Calculated properties

formula	space group	method	volume V after geometry optimisation with a machine-learned force field [Å³/atom]	MLFF-predicted E_form after MLFF relaxation [eV per atom]	energy relative to competing phases from a machine-learning potential at its own optimized geometries [meV per atom]
Ba2NiGe2P5	P-1	the learned potential PET-OMATPES, at its own relaxed structure and not DFT's	23.30	-0.564	181
Ni3AlAs3	P63/mmc	the learned potential PET-OMATPES, at its own relaxed structure and not DFT's	14.52	-0.292	114
orthorhombic TaN₂	#38	the learned potential PET-MAD, at its own relaxed structure and not DFT's	12.31	-0.872	258
monoclinic Ta₃F	#12	the learned potential PET-MAD, at its own relaxed structure and not DFT's	16.65	-0.934	113
Y2In2O5	I-4m2	the learned potential PET-MAD, at its own relaxed structure and not DFT's	16.74	-2.672	178
monoclinic CaAs₂	#11	the learned potential PET-MAD, at its own relaxed structure and not DFT's	23.08	-0.858	4
tetragonal TaGa₆	#123	the learned potential PET-MAD, at its own relaxed structure and not DFT's	16.85	-0.066	70
orthorhombic Ag₂ZrS₃	#36	the learned potential PET-MAD, at its own relaxed structure and not DFT's	21.55	-0.943	15